Computed values

Formula  Space group  Case  Functional  Remark  Result
ZnKSb  No. 187  -  HSE06 with spin-orbit coupling where it matters, at 300 K  -  n-type DOS effective mass md* at the HSE06 level 0.37 m₀
CuBiO2  No. 11  -  HSE06 with spin-orbit coupling where it matters, at 300 K  -  n-type DOS effective mass md* at the HSE06 level 0.50 m₀
SnTl4Se4  No. 14  -  HSE06 with spin-orbit coupling where it matters, at 300 K  -  n-type DOS effective mass md* at the HSE06 level 1.45 m₀
MoZnN2  No. 194  carriers: electrons  HSE06 with spin-orbit coupling where it matters, at 300 K  -  n-type DOS effective mass md* at the HSE06 level 1.74 m₀
SnF3  No. 225  -  HSE06 with spin-orbit coupling where it matters, at 300 K  -  n-type DOS effective mass md* at the HSE06 level 1.30 m₀
BaZnPF  P4/nmm  -  HSE06 with spin-orbit coupling where it matters, at 300 K  -  n-type DOS effective mass md* at the HSE06 level 0.39 m₀
WMg3O6  No. 14  carriers: electrons  HSE06 with spin-orbit coupling where it matters, at 300 K  -  n-type DOS effective mass md* at the HSE06 level 2.55 m₀
Zn2GaO2N  P63mc  -  HSE06 with spin-orbit coupling where it matters, at 300 K  -  n-type DOS effective mass md* at the HSE06 level 0.23 m₀
TlMoO6P  No. 70  -  HSE06 with spin-orbit coupling where it matters, at 300 K  -  n-type DOS effective mass md* at the HSE06 level 3.61 m₀
Sr3Si2As4  C2/c  -  HSE06 with spin-orbit coupling where it matters, at 300 K  -  n-type DOS effective mass md* at the HSE06 level 0.61 m₀
Sb2Cl7F3  No. 5  -  HSE06 with spin-orbit coupling where it matters, at 300 K  -  n-type DOS effective mass md* at the HSE06 level 0.80 m₀
In7AlAs8  F-43m  -  HSE06 with spin-orbit coupling where it matters, at 300 K  -  n-type DOS effective mass md* at the HSE06 level 0.04 m₀
CuGeAsS  No. 29  carriers: electrons  HSE06 with spin-orbit coupling where it matters, at 300 K  -  n-type DOS effective mass md* at the HSE06 level 1.19 m₀
BiAl(BO3)2  R-3  -  HSE06 with spin-orbit coupling where it matters, at 300 K  -  n-type DOS effective mass md* at the HSE06 level 8.09 m₀
HgAg4Ge2S7  No. 9  -  HSE06 with spin-orbit coupling where it matters, at 300 K  -  n-type DOS effective mass md* at the HSE06 level 0.20 m₀
USrBa2O6  No. 14  carriers: electrons  HSE06 with spin-orbit coupling where it matters, at 300 K  -  n-type DOS effective mass md* at the HSE06 level 23.74 m₀
BiInO4  P2/c  carriers: electrons  HSE06 with spin-orbit coupling where it matters, at 300 K  -  n-type DOS effective mass md* at the HSE06 level 0.16 m₀
β-Ga2Se3  Cc  -  HSE06 with spin-orbit coupling where it matters, at 300 K  -  n-type DOS effective mass md* at the HSE06 level 0.18 m₀
Ag2BaSiS4  No. 23  -  HSE06 with spin-orbit coupling where it matters, at 300 K  -  n-type DOS effective mass md* at the HSE06 level 0.29 m₀
chalcopyrite silver indium telluride  -  -  HSE06 with spin-orbit coupling where it matters, at 300 K  -  n-type DOS effective mass md* at the HSE06 level 0.08 m₀
ErSiO  No. 166  -  HSE06 with spin-orbit coupling where it matters, at 300 K  without spin-orbit coupling  n-type DOS effective mass md* at the HSE06 level 2.95 m₀
Cu2ZnSnS4  I-4  -  HSE06 with spin-orbit coupling where it matters, at 300 K  -  n-type DOS effective mass md* at the HSE06 level 0.19 m₀
chalcopyrite silver aluminium selenide  -  -  HSE06 with spin-orbit coupling where it matters, at 300 K  -  n-type DOS effective mass md* at the HSE06 level 0.17 m₀
delafossite CuGaO2  R-3m  -  HSE  -  n-type DOS effective mass md* at the HSE06 level 0.47 m₀; n-type Fermi surface complexity factor Nv*K* from HSE06 1; me* (HSE06, lightest direction) 0.39 m₀; maximum eigenvalue of the electron effective mass tensor at the HSE06 level 0.54 m₀; assured electron Fermi-surface complexity factor Nv*K* at the HSE06 level 1; assured electron density-of-states effective mass (HSE06) 0.47 m₀
Cd5SeS4  No. 4  carriers: electrons  HSE06 with spin-orbit coupling where it matters, at 300 K  -  n-type DOS effective mass md* at the HSE06 level 0.16 m₀
In3AsS6  No. 2  -  HSE06 with spin-orbit coupling where it matters, at 300 K  -  n-type DOS effective mass md* at the HSE06 level 0.44 m₀
CdAg2GeSe4  No. 33  carriers: electrons  HSE06 with spin-orbit coupling where it matters, at 300 K  -  n-type DOS effective mass md* at the HSE06 level 0.12 m₀
wurtzite-stannite SnHgAg2S4  -  -  HSE06 with spin-orbit coupling where it matters, at 300 K  -  n-type DOS effective mass md* at the HSE06 level 0.14 m₀
ZnLaGeH  No. 156  -  HSE06 with spin-orbit coupling where it matters, at 300 K  -  n-type DOS effective mass md* at the HSE06 level 0.43 m₀
aluminum antimonide  No. 216  carriers: electrons  HSE06 with spin-orbit coupling where it matters, at 300 K  -  n-type DOS effective mass md* at the HSE06 level 1.36 m₀
In6TeO12  R-3  -  HSE06 with spin-orbit coupling where it matters, at 300 K  -  n-type DOS effective mass md* at the HSE06 level 0.23 m₀
SrZnAsF  P4/nmm  -  HSE06 with spin-orbit coupling where it matters, at 300 K  -  n-type DOS effective mass md* at the HSE06 level 0.37 m₀